Calculated properties

Al on In's site near the interface of amorphous Al2O3 on amorphous In3GaZn2O8, 2.3 Å into the amorphous In3GaZn2O8 from interface 1, at a site bonded to 5 O by HSE (remark: one site in one model; involves a charge at which the stack's own anions bond to each other; this method missed its lab check; includes rebonding) -> configuration coordinate displacement ΔQ for the +2/0 transition 14.1 amu^½ Å
interstitial O near the interface of amorphous HfO2 on monolayer WS2, 0.1 Å into the monolayer WS2 from interface 1, bonded to 1 S at charge 0, bonded to 1 H + 1 Hf at charge -2 by HSE06+D3(BJ) (remark: one site in one model; the defect moves or rebonds away from this site; this method missed its lab check; includes rebonding) -> configuration coordinate displacement ΔQ for the 0/-2 transition 10.5 amu^½ Å
cubic ZnS, phosphorus on the sulfur site, spin magnetic moments of 1 and 0 μB in charge states 0 and -1, respectively by r²SCAN -> configuration coordinate displacement ΔQ for the 0/-1 transition 2.21 amu^½ Å, maximum displacement of any atom between the q = 0 and q = -1 geometries 0.12 Å
monoclinic HfO$_{2}$, complex formed by barium on the hafnium site and hydrogen in an interstitial position, spin magnetic moments of 0 and 1 μB in charge states +1 and 0, respectively by HISS (remark: one charge is never the lowest (negative U)) -> configuration coordinate displacement ΔQ for the +1/0 transition 4.67 amu^½ Å, maximum displacement of any atom between the q = +1 and q = 0 geometries 0.45 Å